Simulation summary

SrBe2Ge2O7 (space group Pmn21) by r²SCAN -> formation enthalpy -2.50 eV/atom
ZnFeInO4 (space group P2/m) by r²SCAN+U+rVV10 -> magnetic moment 0.00 Bohr magnetons per atom
Sr5Pd2Pb (space group I4/mcm) by r²SCAN -> formation enthalpy -0.59 eV/atom
Ba2SiP4 (space group I-42d) by r²SCAN+rVV10 -> average volume per atom 25.8 Å^3/atom
SnRuS (space group Pmn21) by r²SCAN -> average volume per atom 18.1 Å^3/atom
BaSi2As2 (space group P42mc) by r²SCAN+rVV10 -> shear modulus 39 GPa, elastic modulus (E) 95 GPa
Rb4Sn3I12 (space group R-3) by r²SCAN+rVV10 -> average volume per atom 43.5 Å^3/atom
Sm2Pd2Cd (space group P4/mbm) by r²SCAN (remark: 4f levels left out) -> average H binding energy at interstitial sites 0.32 eV/atom, ΔV/V_0 on H insertion 5.1 %, hydrogen atoms accommodated per host formula unit 2, ΔE vs. competing phases (H-filled host) 88 meV atom⁻¹, mean hydrogen binding energy in the H-filled host 0.32 eV
BiSbTe2Se (space group R-3m) by r²SCAN+D4 -> formation enthalpy -0.24 eV/atom
Be3P2 (space group P42/nmc) by r²SCAN -> energy relative to competing phases -91 meV atom⁻¹
Li8Bi2O7 (space group C2/m) by HSE06 -> calculated bandgap energy 3.97 eV
MnFe2TiO6 (space group R3) by r²SCAN+U -> maximum local magnetic moment 4.10 Bohr magnetons, magnetization 0.56 T, E(lowest non-FM order) − E(FM) -142 meV per magnetic atom